Simulation summary

Task: estimate the r²SCAN+rVV10//rev-vdW-DF2 result for iodine transfer from adsorbed SiI3N(C(CH3)(NCH3))(CH3) to the Co/Si-terminated CoSi(100) surface leaving adsorbed SiI2N(C(CH3)(NCH3))(CH3) (remark: the same calculation in rev-vdW-DF2 missed its lab check; a lower, chelated state may have been missed; the saddle is mainly another motion than the bond's breaking; the slab's lower magnetic state isn't used).
Answer: reaction barrier measured from the adsorbed reactant 0.19 eV

Task: estimate the RPBE//rev-vdW-DF2 result for the reaction NH2NH* → NHNH* + H* on Ru(10-11).
Answer: reaction barrier measured from the adsorbed reactant 0.91 eV

Q: What does r²SCAN+rVV10//rev-vdW-DF2 give for the reaction CH2CC* → CHCC* + H* on Si-terminated TaSi2(10-12) (remark: the same calculation in rev-vdW-DF2 missed its lab check)?
A: The reaction barrier measured from the adsorbed reactant is 0.80 eV.

Task: estimate the optB88-vdW//rev-vdW-DF2 result for the reaction CH3C(CH3)OH* → CH3C(CH3)O* + H* on W(110) (remark: the same calculation in rev-vdW-DF2 missed its lab check).
Answer: reaction barrier measured from the adsorbed reactant 0.64 eV

Task: estimate the optB88-vdW//rev-vdW-DF2 result for scission of surface-bound Al(CH3)2Cl into surface-bound Al(CH3)Cl and CH3 on Mo(111) (remark: the same calculation in rev-vdW-DF2 missed its lab check).
Answer: reaction barrier measured from the adsorbed reactant 0.52 eV and transition-state level on the energy profile, with the gas-phase reactant as zero -2.62 eV

Q: What does rev-vdW-DF2 give for MoO2Cl2* dissociation to MoO2Cl* + Cl* over the hexagonal MoSi2(10-11) surface with Si termination (remark: this method missed its lab check)?
A: The reaction barrier measured from the adsorbed reactant is 0.19 eV and the transition-state level on the energy profile, with the gas-phase reactant as zero is -3.12 eV.

Q: What does optB88-vdW//rev-vdW-DF2 give for the reaction CNH* → NH* + C* on N-terminated ε-TaN(10-11) (remark: the same calculation in rev-vdW-DF2 missed its lab check)?
A: The reaction barrier measured from the adsorbed reactant is 1.38 eV.

Q: What does RPBE//rev-vdW-DF2 give for SiH3Cl* → SiH2Cl* + H* on the Si-terminated Mo3Si(110) surface (remark: the top lies below the separated reactants or products)?
A: The reaction barrier measured from the adsorbed reactant is 0.16 eV and the transition-state level on the energy profile, with the gas-phase reactant as zero is -0.73 eV.